With r²SCAN, we obtain for Mg2Rh6N in Fm-3m an imaginary part of the interband dielectric function at 0.5 eV of 112, an imaginary part of the interband dielectric function at 0.75 eV of 71, an imaginary part of the interband dielectric function at 1 eV of 46, an imaginary part of the interband dielectric function at 1.25 eV of 29, an imaginary part of the interband dielectric function at 1.5 eV of 34 and an imaginary part of the interband dielectric function at 2 eV of 12.

With r2SCAN shifted to the HSE06 gap, we obtain for ErMoO6Pa in P4_2nm a n(0) of 2.23, a high-frequency dielectric constant ε_∞ of 4.98, a refractive index at 589 nm of 2.35, a Δn(λ → ∞) of 0.162, a birefringence at a wavelength of 589 nm of 0.122 and an E_onset (direct absorption, α = 1/μm) of 1.84 eV.